DFT results

Within PET-OMat-S (machine-learned potential), AlGaY₂ (P4/mmm, #123) is found to have a C44 of 60.52 GPa, a νH of 0.304, a polycrystalline longitudinal elastic wave velocity vl of 4.582 km/s, a transverse sound velocity vt of the polycrystalline aggregate of 2.430 km/s and an elastic Debye temperature θD of 284.0 K.